Within LAK on r2SCAN geometries, an O atom (bonded to 1 Ga and 3 Zn; 3.86 Å from the defect) at an O vacancy holding two H (charge +2; as one H on metal and a hydroxyl; the missing O was bonded to 2 Ga and 1 Zn; nearest metals Ga at 1.8 Å, Zn at 2.2 Å, Ga at 2.9 Å, Zn at 3.1 Å and Ga at 3.2 Å) in a-GaZnO (Ga:Zn = 1:1) (remark: such values missed their lab check; a learned potential made the glass) is found to have a quadrupole coupling C_Q of ¹⁷O of -2.51 MHz. The reaction Sc(OiPr)2* + F* → Sc vacancy + ScF(OiPr)2(g) at a top Sc atom (originally bonded to 5 F) on fivefold site of ScF3(100) (1.62 nm² cell) was studied in ωB97M-V//r2SCAN+rVV10 (remark: not checked against measurements; a state may be metastable; includes a rearrangement of the surface; the vacancy's form may be peculiar to r2SCAN+rVV10), where its desorption energy of the etch product equals 5.81 eV. F on O's site next to a vacancy of Zr in ZrSiO4 [I41/amd] (charge 0, spin 1/2, about C1 symmetry, nucleus: Zr with 8 O at 1.98 to 2.41 Å, 2.41 Å from the atom with the most spin) was studied in PBEsol on HSE06 geometries (remark: this charge is never the stable one), where its quadrupole coupling eQVzz/h of ⁹¹Zr equals -41.8 MHz and its net spin on the atom (in its Voronoi cell) equals -0.008 electrons. The etch step (*N)2(*NH)Si(CF3) + HF(g) → (*N)2(*NH)SiF + CHF3(g) (HF replacing CF3) on NH2/NH-terminated β-Si3N4(0001) (6.0 NH2/nm², 6.0 NH/nm²) (1.50 nm² cell) was studied in r2SCAN+rVV10 (remark: charges from the smooth valence density), where its Bader charge of the reacting Si atom at the transition state equals 2.89 e, its Bader charge of the reacting C atom at the transition state equals 1.41 e, its Bader charge of the reacting F atom at the transition state equals -0.80 e and its Bader charge of the reacting H atom at the transition state equals 0.59 e. Within hybrid DFT (HSE06), a Be–In defect pair (Be_Ga–In_Ga) in β-gallium sesquioxide [C2/m] (charge 0, spin 1/2, on the Ga site with 4 O at a mean 1.84 Å and the Ga site with 6 O at a mean 2.00 Å, about C1 symmetry) is found to have a net spin on all the Be atoms of -0.01 electrons, a net spin on all the Ga atoms of -0.01 electrons, a net spin on all the In atoms of 0.00 electrons and a net spin on all the O atoms of 1.02 electrons. An ordered monolayer of the carboxylic acid C13H23F3O2 (R-COOH → RCOO* + ½ H2, R = 12,12,12-trifluorododecyl) on clean Al(111) single-crystal surface (4.15 molecules per nm², 2 per cell) was studied in BEEF-vdW on rev-vdW-DF2 geometries (remark: not checked against measurements), where its work function of the uncoated surface equals 4.27 eV. An O–S defect pair (O_As–S_As) in cubic gallium monoarsenide (charge +1, spin 1/2, about Cs symmetry, nucleus: As with 4 Ga at 2.43 to 2.46 Å, 6.19 Å from the atom with the most spin) was studied in hybrid DFT (HSE06) (remark: this charge is never the stable one), where its quadrupole coupling eQVzz/h of ⁷⁵As equals 20.0 MHz, its field-gradient asymmetry η equals 0.05, its net spin on the atom (in its Voronoi cell) equals 0.012 electrons, its net s spin on the atom (in its PAW sphere) equals 0.001 electrons and its net p spin on the atom (in its PAW sphere) equals 0.006 electrons. Within hybrid DFT (HSE06), La on Al's site next to interstitial H in α-Al2O3 [R-3c] (in its lowest form at each charge) (remark: not checked against measurements) is found to have a transition level above the valence band top at a hydrostatic volume change of -1.5% (+1/-1) of 5.686 eV, a transition level above the valence band top at a hydrostatic volume change of +1.5% (+1/-1) of 5.620 eV, a transition level above the valence band top at -2% biaxial strain in the (001) plane (+1/-1) of 5.804 eV, a transition level above the valence band top at +2% biaxial strain in the (001) plane (+1/-1) of 5.279 eV, a transition level above the valence band top at -1% strain under uniaxial stress along [100] in the most favourable orientation (+1/-1) of 5.654 eV and a transition level above the valence band top at +1% strain under uniaxial stress along [100] in the most favourable orientation (+1/-1) of 5.553 eV. Within LAK on r2SCAN geometries, a Ga atom (bonded to 5 O; 3.76 Å from the defect) at an O vacancy holding one H (charge -1; as H on metal; the missing O was bonded to 2 In and 1 Ga; nearest metals In at 1.8 Å, In at 1.8 Å, Ga at 2.1 Å, In at 3.1 Å and Ga at 3.2 Å) in amorphous In-Ga-Zn oxide (In:Ga:Zn = 4:2:3) (remark: such values missed their lab check; a learned potential made the glass; it may ionize in a larger cell; metals trap two of the electrons, and in HSE06 such forms are almost never as stable as charge +1) is found to have a quadrupole coupling C_Q of ⁷¹Ga of -18.1 MHz. Within DFT (r2SCAN), an O atom (bonded to 2 In, 1 Ga and 1 Zn; 1.97 Å from the defect) at an O vacancy (charge +2; the missing O was bonded to 2 Ga and 1 Zn; nearest metals Zn at 2.0 Å, Ga at 2.4 Å, Ga at 3.0 Å, Zn at 3.5 Å and In at 3.6 Å) in a-In–Ga–Zn–O with cation ratio In:Ga:Zn = 1:4:1 (remark: not checked against measurements; a learned potential made the glass; without the cell's charged background, about 0.2 eV higher per unit of positive charge; with the core hole its sign may differ) is found to have an initial-state O 1s binding-energy shift (relative to its element's mean in the defect-free film) of 0.21 eV and an initial-state O 1s binding-energy shift (relative to the same atom without the defect) of 0.72 eV. A Pd substitutional (Pd_Ge) in alpha-germanium (net spin 1 μB at charge +1 and 0 μB at charge 0) was studied in hybrid DFT (HSE06) (remark: the spin is unsure; such barriers missed their lab check, and real ones can be far lower), where its Marcus capture barrier (electron capture at charge +1) equals 1.04 eV, its classical capture barrier from the configuration-coordinate curves (hole capture at charge 0) equals 0.01 eV and its Marcus capture barrier (hole capture at charge 0) equals 0.01 eV. Within hybrid DFT (HSE06), an O–Si defect pair (O_N–Si_B) in h-boron nitride (at the measured lattice, charge -1, spin 1/2, about C1 symmetry, nucleus: N with 3 B at 1.42 to 1.52 Å, 3.12 Å from the atom with the most spin) (remark: this charge is never the stable one) is found to have an isotropic ¹⁴N hyperfine coupling a of 9.66 MHz, an axial ¹⁴N hyperfine coupling b (A∥ = a + 2b) of 1.28 MHz, a quadrupole coupling eQVzz/h of ¹⁴N of -0.63 MHz, a field-gradient asymmetry η of 0.60, a net spin on the atom (in its Voronoi cell) of 0.028 electrons and a net s spin on the atom (in its PAW sphere) of 0.003 electrons. Within BEEF-vdW on rev-vdW-DF2 geometries, an ordered monolayer of the thiol C12H26S (R-SH → RS* + ½ H2, R = dodecyl) on bare CoSi2(111), ending in a Si-Co-Si trilayer (4.1 molecules per nm², 2 per cell) (remark: this kind of calculation missed its lab check; such changes were mostly too negative) is found to have a change in work function on coating of -1.62 eV. Within B3LYP-D4/C-PCM, the intermediate in the aqueous oxidation of the Si-Si bond of Si(NH2)3-SiH3 (a cluster model of silicon-rich nitride) by H2O2 (3 further explicit waters, etchant at 1 mol/L, multistep oxidation; at this point: adduct) is found to have a Si-Si distance (bond to the leaving group) of 2.374 Å, a Si-O distance (new bond) of 1.790 Å and an angle between the new bond and the bond to the leaving group of 87 degrees. Within RPBE//rev-vdW-DF2, the formation of cyclo[CCHCHCHCHCH]* and OH* from C6H6* and O* on the (100) surface of rhodium (remark: not checked against measurements) is found to have a reaction energy (each species adsorbed separately) of 0.81 eV. Within B3LYP-D4/C-PCM, the first intermediate in the aqueous cleavage of the Si-O bond of Si(CH3)F2-OSiH3 (a cluster model of a low-k organosilicate) by HF2⁻ (3 further explicit waters, etchant at 1 mol/L, associative path; at this point: adduct) is found to have a Si-O distance (bond to the leaving group) of 1.684 Å.